r2SCAN+U gives Cr$_7$TiO$_{12}$ [P1, triclinic] a VBM offset between the two spin channels of 1.72 eV and a conduction band edge splitting ΔE$_c$ between spin channels of 0.13 eV.
r2SCAN+U gives Cs3UBr6 [P21/c] an average volume per atom of 46.1 Å³ per atom.